DFT results

Formula	Space group	Functional	Remark	Result
triclinic FeVMoO$_{7}$	P$\bar{1}$	r²SCAN+U	-	elongation of the equilibrium shape 1.41; flatness of the equilibrium shape 1.739; share of the equilibrium shape on its main form of face 50 %; mean surface energy of the equilibrium shape 0.33 J/m²; formation energy of a 5 nm particle -1.954 eV per atom
hexagonal CaHg$_{3}$	P6$_{3}$/mmc	r²SCAN+rVV10	-	elongation of the equilibrium shape 1.04; flatness of the equilibrium shape 1; share of the equilibrium shape on its main form of face 26 %; mean surface energy of the equilibrium shape 0.74 J/m²; formation energy of a 5 nm particle -0.320 eV per atom; sphericity of the equilibrium shape 0.97
monoclinic Mn$_{2}$Ge$_{3}$O$_{8}$	C2/m	r²SCAN+U	-	elongation of the equilibrium shape 1.03; flatness of the equilibrium shape 1.33; share of the equilibrium shape on its main form of face 32 %; mean surface energy of the equilibrium shape 0.99 J/m²; formation energy of a 5 nm particle -1.886 eV per atom; sphericity of the equilibrium shape 0.911
TbPtIn5	P4/mmm	r²SCAN+rVV10	-	elongation of the equilibrium shape 1; flatness of the equilibrium shape 1.036; mean surface energy of the equilibrium shape 0.92 J/m²; formation energy of a 5 nm particle -0.394 eV per atom; sphericity of the equilibrium shape 0.93
Mg2Cd3Se5	I-4m2	r²SCAN+rVV10	-	elongation of the equilibrium shape 1; flatness of the equilibrium shape 1.04; share of the equilibrium shape on its main form of face 62 %; mean surface energy of the equilibrium shape 0.54 J/m²; formation energy of a 5 nm particle -0.891 eV per atom; sphericity of the equilibrium shape 0.91
cubic PdAsS	P2$_{1}$3	r²SCAN+rVV10	-	elongation of the equilibrium shape 1; flatness of the equilibrium shape 1; mean surface energy of the equilibrium shape 0.708 J/m²; formation energy of a 5 nm particle -0.311 eV per atom
tetragonal Ti$_{3}$WC$_{4}$	I4/mmm	r2SCAN meta-GGA	-	elongation of the equilibrium shape 1.01; flatness of the equilibrium shape 1; mean surface energy of the equilibrium shape 1.618 J/m²; formation energy of a 5 nm particle -0.639 eV per atom; sphericity of the equilibrium shape 0.81
triclinic Ta$_{11}$O$_{2}$	P1	r2SCAN meta-GGA	with most of the surface rearranged	elongation of the equilibrium shape 1.04; flatness of the equilibrium shape 1.06; share of the equilibrium shape on its main form of face 16 %; mean surface energy of the equilibrium shape 2.406 J/m²; formation energy of a 5 nm particle -0.304 eV per atom; sphericity of the equilibrium shape 0.94
orthorhombic Ni$_{5}$GaAs$_{2}$	Immm	r2SCAN meta-GGA	-	elongation of the equilibrium shape 1.03; flatness of the equilibrium shape 1.009; share of the equilibrium shape on its main form of face 20 %; mean surface energy of the equilibrium shape 1.32 J/m²; formation energy of a 5 nm particle -0.142 eV per atom; sphericity of the equilibrium shape 0.96
triclinic La$_{2}$W$_{2}$O$_{9}$	-	r2SCAN meta-GGA	-	elongation of the equilibrium shape 1.07; flatness of the equilibrium shape 1.22; share of the equilibrium shape on its main form of face 19 %; mean surface energy of the equilibrium shape 0.68 J/m²; formation energy of a 5 nm particle -2.957 eV per atom; sphericity of the equilibrium shape 0.908
tetragonal ordered Ge$_{0.25}$Si$_{0.75}$	P$\bar{4}$m2	r2SCAN meta-GGA	-	elongation of the equilibrium shape 1.09; flatness of the equilibrium shape 1; mean surface energy of the equilibrium shape 1.43 J/m²; formation energy of a 5 nm particle 0.238 eV per atom; sphericity of the equilibrium shape 0.96
trigonal barium antimonate (BaSb$_{2}$O$_{6}$)	P$\bar{3}$1m	r2SCAN meta-GGA	-	elongation of the equilibrium shape 1; flatness of the equilibrium shape 1.29; mean surface energy of the equilibrium shape 0.88 J/m²; formation energy of a 5 nm particle -1.961 eV per atom; sphericity of the equilibrium shape 0.92; share of the equilibrium shape on {0001} 5.4 %